Simulation summary

According to r²SCAN, an In atom (bonded to 5 O; 3.38 Å from the defect) at an O vacancy holding one H (charge -1; as H on metal; the missing O was bonded to 2 In and 1 Ga; nearest metals Ga at 2.1 Å, Ga at 2.3 Å, In at 2.6 Å, In at 2.8 Å and In at 3.5 Å) in amorphous InGaZnO4 (remark: not checked against measurements; a learned potential made the glass; it may ionize in a larger cell; metals trap two of the electrons, and in HSE06 such forms are almost never as stable as charge +1; without the cell's charged background, about 0.2 eV higher per unit of positive charge; with the core hole its sign may differ) has an initial-state ΔBE(In 1s) vs. the In mean in the defect-free film of -0.18 eV and a ΔE<sub>B</sub>(In 1s, initial state) with respect to the same site in the defect-free cell of 0.02 eV.